First-principles data

ordered MnCo2In0.5Al0.5 [No. 166] by MACE-MPA-0 (machine-learned potential) -> second-order elastic constant C44 73.16 GPa
InSe (indium monoselenide) [No. 140], fixed InTe cell by PBE -> mean nearest-neighbour (NN) spacing 2.913 angstrom, mean bond length between the Se site and its 2 nearest neighbours 2.678 angstrom